Simulation summary

Calculations on Ca3Al2O6 (space group I4/mmm) with MACE-MPA-0+D3(BJ) (machine-learned potential) yield a shear modulus (VRH average) of 83.40 GPa, a Young's modulus E in the Hill approximation of 210.1 GPa, an elastic modulus C11 of 226.6 GPa, an elastic modulus C12 of 159.3 GPa, an elastic modulus C13 of 65.45 GPa and an elastic modulus C33 of 280.8 GPa. In experiments on Ca3Al2O6 (Pa-3), the Young's modulus is 145 GPa.
With DFT-PBEsol, we obtain for BaSn2O5 (space group C2/m) an electron band mass of 0.27 m_0.